DFT results

[r²SCAN+rVV10] hexagonal β-CuSCN: lowest optical phonon frequency = 23 1/cm, highest Γ-point phonon frequency including LO–TO splitting = 2206 1/cm, total width Δω of the hyperbolic spectral ranges = 27 1/cm, lowest polar transverse optical phonon frequency ω_TO = 121 1/cm
[r²SCAN+rVV10] CuBi2CsS4 (Cmc21): lowest optical phonon frequency = 23 1/cm, highest Γ-point phonon frequency including LO–TO splitting = 309 1/cm, Cs vibrational wavenumber (in phase with its own images) = 68 1/cm
[r²SCAN+rVV10] ThZnN2 (Cmc21): lowest optical phonon frequency = 71 1/cm, highest Γ-point phonon frequency including LO–TO splitting = 687 1/cm, total width Δω of the hyperbolic spectral ranges = 265 1/cm
[r²SCAN+rVV10] ScBr3Cl2 (C2/m): lowest optical phonon frequency = 50 1/cm, highest Γ-point phonon frequency including LO–TO splitting = 346 1/cm
[r²SCAN+rVV10] CaMg2Bi2 (P63/mmc): lowest optical phonon frequency = 27 1/cm, highest Γ-point phonon frequency including LO–TO splitting = 242 1/cm, Ca vibrational wavenumber (in phase with its own images) = 139 1/cm
[r²SCAN+rVV10] SnBi2Se4 (C2/m): lowest optical phonon frequency = 49 1/cm, highest Γ-point phonon frequency including LO–TO splitting = 168 1/cm
[r²SCAN+rVV10] BaThO3 (Imma): lowest optical phonon frequency = 60 1/cm, highest Γ-point phonon frequency including LO–TO splitting = 699 1/cm, total width Δω of the hyperbolic spectral ranges = 253 1/cm
[r²SCAN+rVV10] β-GaS (P63/mmc): lowest optical phonon frequency = 23 1/cm, highest Γ-point phonon frequency including LO–TO splitting = 366 1/cm, total width Δω of the hyperbolic spectral ranges = 48 1/cm
[r²SCAN+rVV10] BaLiTeF (P4/nmm): lowest optical phonon frequency = 74 1/cm, highest Γ-point phonon frequency including LO–TO splitting = 377 1/cm, Li vibrational wavenumber (in phase with its own images) = 311 1/cm
[r²SCAN+rVV10] InTlS2-II: lowest optical phonon frequency = 46 1/cm, highest Γ-point phonon frequency including LO–TO splitting = 289 1/cm
[r²SCAN+rVV10] BiAgSr2Se4 (Cmmm): lowest optical phonon frequency = -37 1/cm, highest Γ-point phonon frequency including LO–TO splitting = 201 1/cm
[r²SCAN+rVV10] SrTl3Cl5 (Cm): lowest optical phonon frequency = 31 1/cm, highest vibrational frequency = 211 1/cm
[r²SCAN+rVV10] K3TcO2(CN)4 (P-1): lowest optical phonon frequency = 77 1/cm, highest Γ-point phonon frequency including LO–TO splitting = 2193 1/cm, total width Δω of the hyperbolic spectral ranges = 209 1/cm, lowest polar transverse optical phonon frequency ω_TO = 77 1/cm
[r²SCAN] hexagonal VSi2: lowest optical phonon frequency = 158 1/cm, maximum zone-center phonon frequency without the nonanalytic correction = 433 1/cm, rms vibrational wavenumber = 314 1/cm
[r²SCAN+rVV10] PdP4S5 (P21/m): lowest optical phonon frequency = 42 1/cm, highest Γ-point phonon frequency including LO–TO splitting = 499 1/cm
[r²SCAN+rVV10] LiAlC2N4 (P2/m): lowest optical phonon frequency = 237 1/cm, highest Γ-point phonon frequency including LO–TO splitting = 2317 1/cm, total width Δω of the hyperbolic spectral ranges = 583 1/cm
[r²SCAN+rVV10] TaO2(ClO2) (Cc): lowest optical phonon frequency = 43 1/cm, highest Γ-point phonon frequency including LO–TO splitting = 960 1/cm, total width Δω of the hyperbolic spectral ranges = 560 1/cm, lowest polar transverse optical phonon frequency ω_TO = 69 1/cm
[r²SCAN+rVV10] Li3BN2 (I4/mmm): lowest optical phonon frequency = 210 1/cm, highest Γ-point phonon frequency including LO–TO splitting = 1803 1/cm, total width Δω of the hyperbolic spectral ranges = 396 1/cm
[r²SCAN+rVV10] CdNaP (P63/mmc): lowest optical phonon frequency = -62 1/cm, highest Γ-point phonon frequency including LO–TO splitting = 335 1/cm
[r²SCAN+rVV10] BiTlNa2 (Fm-3m): lowest optical phonon frequency = 26 1/cm, highest Γ-point phonon frequency including LO–TO splitting = 159 1/cm, Tl vibrational wavenumber (in phase with its own images) = 38 1/cm
[r²SCAN+rVV10] AlNaBr4 (I-42m): lowest optical phonon frequency = 38 1/cm, highest Γ-point phonon frequency including LO–TO splitting = 431 1/cm, Na vibrational wavenumber (in phase with its own images) = 100 1/cm
[r²SCAN+rVV10] HgBiSbS4 (Cm): lowest optical phonon frequency = -15 1/cm, highest Γ-point phonon frequency including LO–TO splitting = 365 1/cm
[r²SCAN+rVV10] Ba2CsBr4Cl (I4/mcm): lowest optical phonon frequency = 39 1/cm, highest vibrational frequency = 167 1/cm
[r²SCAN] CoSc3C4 (Immm): lowest optical phonon frequency = 222 1/cm, maximum zone-center phonon frequency without the nonanalytic correction = 1078 1/cm, rms vibrational wavenumber = 479 1/cm
[r²SCAN+rVV10] Rh5Ta10H4 (P42/mnm): lowest optical phonon frequency = 49 1/cm, maximum zone-center phonon frequency without the nonanalytic correction = 1667 1/cm, H vibrational wavenumber (in phase with its own images) = 1378 1/cm
[r²SCAN+rVV10] Li5KSe3 (P3m1): lowest optical phonon frequency = 61 1/cm, highest Γ-point phonon frequency including LO–TO splitting = 448 1/cm, total width Δω of the hyperbolic spectral ranges = 216 1/cm
[r²SCAN+rVV10] SrCsI3 (Cmcm): lowest optical phonon frequency = 29 1/cm, highest vibrational frequency = 159 1/cm
[r²SCAN+rVV10] KF5 (Imm2): lowest optical phonon frequency = 30 1/cm, highest Γ-point phonon frequency including LO–TO splitting = 799 1/cm, total width Δω of the hyperbolic spectral ranges = 413 1/cm
[r²SCAN+rVV10] Tl2HgSiTe4 (I-42m): lowest optical phonon frequency = 21 1/cm, highest Γ-point phonon frequency including LO–TO splitting = 345 1/cm
[r²SCAN+rVV10] PdGeS3 (C2/m): lowest optical phonon frequency = 51 1/cm, highest Γ-point phonon frequency including LO–TO splitting = 429 1/cm
[r²SCAN+rVV10] CuTlTe (Pnma): lowest optical phonon frequency = 24 1/cm, highest Γ-point phonon frequency including LO–TO splitting = 146 1/cm
[r²SCAN+rVV10] Ta3O7F (Cmmm): lowest optical phonon frequency = -50 1/cm, highest Γ-point phonon frequency including LO–TO splitting = 971 1/cm